One I atom captured by the Rh monovacancy in RhAl (Pm3̄m) (I coordinated by 8 Al and 6 Rh, vacancy formation energy included, I referenced to I2 gas and removed Rh to elemental Rh) was studied in PBEsol on rescaled r2SCAN geometries (remark: not checked against measurements), where its energy of solution ΔE_sol (ZPE not included) equals 7.00 eV and its energy of dissolution (r2SCAN ZPVE included) equals 7.02 eV.
Within DFT (r2SCAN), niobium at the nickel position in Ni₂Si (Pnma) (lowest of the nonequivalent sites, elemental-reference or zero-vacancy-energy bounds for the rich limits, equilibrium with other compounds disregarded) (remark: not checked against measurements) is found to have a solution energy of Nb under Ni-rich conditions, relative to bulk Nb of 1.00 eV and a solution energy of Nb under Si-rich conditions, relative to bulk Nb of 0.20 eV.
Within RPBE on r2SCAN geometries, silicon at the tantalum position in TaN (P6̄2m) (lowest-energy inequivalent site) (remark: not checked against measurements; may not be converged with the cell's size) is found to have a defect formation energy of dissolved Si, chemical potentials fixed by bulk Si and bulk Ta of 2.63 eV.
Zinc in an interstitial position in NbC (Fm3̄m) was studied in PBEsol on r2SCAN geometries (remark: not checked against measurements; the ideal crystal is unstable in this method), where its E_sol(Zn) vs. bulk Zn equals 7.09 eV.
Within optB86b-vdW on r2SCAN geometries, niobium at the titanium position in Ti₂AlN (P6₃/mmc) (remark: not checked against measurements) is found to have a defect formation energy of dissolved Nb, chemical potentials fixed by bulk Nb and bulk Ti of 0.85 eV.
Scandium at the silicon position in TaSi₂ (P6₂22) (chemical potentials bounded by the elemental phases or spontaneous vacancy formation, competing compounds not considered) was studied in optB86b-vdW on r2SCAN geometries (remark: not checked against measurements), where its solution energy of Sc under Ta-rich conditions, relative to bulk Sc equals 0.48 eV and its solution energy of Sc under Si-rich conditions, relative to bulk Sc equals 1.16 eV.
Helium in an interstitial position in TaC (Fm3̄m) (preferred site, He with 4 C and 4 Ta as neighbors, referenced to gas-phase He) was studied in r2SCAN+rVV10 on rescaled r2SCAN geometries (remark: not checked against measurements), where its energy of solution ΔE_sol (ZPE not included) equals 5.92 eV and its energy of dissolution (r2SCAN ZPVE included) equals 6.06 eV.
Mo on Pt's site in PtAl2 (Fm-3m) was studied in RPBE on r2SCAN geometries (remark: not checked against measurements), where its defect formation energy of dissolved Mo, chemical potentials fixed by bulk Mo and bulk Pt equals 4.25 eV.
Palladium at the tantalum position in Ta₂C (P3̄m1) (chemical potentials bounded by the elemental phases or spontaneous vacancy formation, competing compounds not considered) was studied in RPBE on r2SCAN geometries (remark: not checked against measurements), where its solution energy of Pd under Ta-rich conditions, relative to bulk Pd equals 2.53 eV and its solution energy of Pd under C-rich conditions, relative to bulk Pd equals 1.54 eV.
Within RPBE on r2SCAN geometries, a substitutional sodium dopant in Re (P6₃/mmc) (remark: not checked against measurements) is found to have an E_sol(Na) vs. bulk Na of 4.14 eV.
an added Ta atom in a-SiO₂ (charge q = +1, E_F − E_VBM = E_g/2, mean of the per-cell minimum-energy sites) was studied in HSE06 on r2SCAN geometries (remark: not checked against measurements; a learned potential made the glass), where its E_sol vs. isolated Ta atom equals -4.38 eV.
Within RPBE on r2SCAN geometries, tin at the titanium position in TiSi (Pnma) (remark: not checked against measurements) is found to have a defect formation energy of dissolved Sn, chemical potentials fixed by bulk Sn and bulk Ti of 4.54 eV.
Within PBEsol on r2SCAN geometries, an extra Rh atom in amorphous TeO2 (charge -1, Fermi level at mid-gap, mean over cells' lowest sites) (remark: not checked against measurements; a learned potential made the glass) is found to have a solution energy with bulk rhodium as the reference state of 0.96 eV and an E_sol vs. isolated Rh atom of -5.72 eV.
Within DFT (r2SCAN), lanthanum at the niobium position in Nb₄N₃ (I4/mmm) (lowest of the nonequivalent sites, elemental-reference or zero-vacancy-energy bounds for the rich limits, equilibrium with other compounds disregarded) (remark: not checked against measurements) is found to have a solution energy of La under Nb-rich conditions, relative to bulk La of 1.66 eV and a solution energy of La under N-rich conditions, relative to bulk La of 0.03 eV.
Within PBEsol on r2SCAN geometries, germanium at the nitrogen position in Ta₂N (P3̄1m) (lowest of the nonequivalent sites, elemental-reference or zero-vacancy-energy bounds for the rich limits, equilibrium with other compounds disregarded) (remark: not checked against measurements) is found to have a solution energy of Ge under Ta-rich conditions, relative to bulk Ge of 3.08 eV and a solution energy of Ge under N-rich conditions, relative to bulk Ge of 6.26 eV.
Within HSE06 on r2SCAN geometries, Hf interstitial in hydrogenated amorphous silicon nitride (a-SiN:H, 20 at.% H) (charge q = +2, E_F − E_VBM = E_g/2, mean of the per-cell minimum-energy sites) (remark: not checked against measurements; the glass is a bond-switching model) is found to have an E_sol vs. isolated Hf atom of -5.59 eV.
Platinum at the nitrogen position in Ta₄N₃ (I4/mmm) (B1-derived structure with ordered vacancies, energetically preferred inequivalent site) was studied in DFT (r2SCAN) (remark: not checked against measurements; the ideal crystal is unstable in this method), where its E_sol(Pt) vs. bulk Pt and N₂ equals 6.74 eV.
Within RPBE on r2SCAN geometries, yttrium at the zirconium position in ZrN (Fm3̄m) (remark: not checked against measurements) is found to have a defect formation energy of dissolved Y, chemical potentials fixed by bulk Y and bulk Zr of 0.14 eV.
Fluorine in an interstitial position in HfC (Fm3̄m) (energetically most favorable site, F from gaseous F₂ dislodges C and takes its place, 6 Hf and 1 C around F, host C moved off regular sites) was studied in RPBE on rescaled r2SCAN geometries (remark: not checked against measurements), where its energy of solution ΔE_sol (ZPE not included) equals 0.61 eV and its energy of dissolution (r2SCAN ZPVE included) equals 0.63 eV.
One Xe atom in amorphous-phase TiSi₂O₆ (min.-energy site, 1 cell, d(center–nearest atom) = 3.02 Å in pristine glass, min. contact d(Xe···O) = 3.22 Å) was studied in rev-vdW-DF2 on r2SCAN+rVV10 geometries (remark: not checked against measurements; a learned potential made the glass), where its gas insertion energy E_ins (w.r.t. the free gas, negative for binding) equals -0.11 eV.
Chromium in an interstitial position in W (Pm3̄n) was studied in RPBE on r2SCAN geometries (remark: not checked against measurements), where its E_sol(Cr) vs. bulk Cr equals 5.51 eV.
A substitutional scandium dopant in Os (P6₃/mmc) was studied in DFT (r2SCAN) (remark: not checked against measurements), where its E_sol(Sc) vs. bulk Sc equals -0.11 eV.
Ruthenium at the tantalum position in TaB₂ (P6/mmm) was studied in DFT (r2SCAN) (remark: not checked against measurements; the ideal crystal is unstable in this method), where its defect formation energy of dissolved Ru, chemical potentials fixed by bulk Ru and bulk Ta equals 1.81 eV.
Within optB86b-vdW on r2SCAN geometries, palladium at the molybdenum position in Mo₂C (Pbcn) (remark: not checked against measurements) is found to have a defect formation energy of dissolved Pd, chemical potentials fixed by bulk Pd and bulk Mo of 1.53 eV.